When orthorhombic Pb$_3$SrS$_4$ in Cmmm is calculated with HSE06, the computed maximum bandgap in the neighbourhood of the Fermi energy is 1.273 eV and the computed highest occupied to lowest unoccupied eigenvalue gap is 1.273 eV. We ran HSE06 on V$_{\mathrm{Ni}}$[0] in tetragonal CuNiNb$_6$ in I4/mmm (32-atom cell) and found that its density of states within about 0.4 eV of the Fermi energy is 0.738 states/eV per atom. We ran PET-OMAD-S (machine-learned potential) on tetragonal ZnAl$_2$Ba$_{12}$ in I4/m and found that its Θ$_D$ (elastic) is 120.0 K. When tetragonal PdCu$_2$GeSe$_4$ in I$\bar{4}$2m is calculated with LDA, the density of states within about 0.4 eV of the Fermi energy is 0.562 states/eV per atom. When a (100)-oriented tetragonal Y$_4$AsTe$_3$ surface in I4/mmm (6.0 Å film) is calculated with PBEsol, the surface formation energy is 0.44 J m-2. When a (010)-oriented monoclinic ordered Cd$_{0.4}$Zn$_{0.6}$S surface in Cm (5.8 Å film) is calculated with HISS, the computed E$_g$^dir is 3.610 eV. When Cd$_{\mathrm{Zn}}$ (site 3 of 6) in monoclinic zinc monoselenide in Cm (1 in 18) is calculated with PBEsol, the computed maximum bandgap in the neighbourhood of the Fermi energy is 1.169 eV and the computed highest occupied to lowest unoccupied eigenvalue gap is 1.169 eV. Experimentally, undoped ZnSe (F-43m) has a band gap of 2.7 eV (bulk). We ran MACE-MPA-0 (machine-learned potential) on Mn$_{\mathrm{Ni}}$ in tetragonal Ni$_2$ZrSi$_2$ in I4/mmm (1 in 10) and found that its substitution energy E$_{sub}$ is 0.68 eV.